DFT results

PBEsol gives the band of the Si-O stretch of OH bonded to Si (mixed with the bend of OH bonded to Si; motion of the slab's own bonds; 8 modes per cell) at the reacting site before the step O-H* + SiPh(OMe)3 → O-SiPh(OMe)2* + MeOH on low-cristobalite SiO2(101) (single-silanol coverage: 4.9 nm⁻²) (1.6 nm² cell) a mean bond length ⟨r⟩ of the stretching bonds of 1.641 Å.